{"compound": "Ca4RuN4 (calcium ruthenium nitride)", "space_group": "P-1", "method": "r2SCAN", "NN Ru–N separation [Å]": 1.81, "NN Ca–N separation [Å]": 2.34}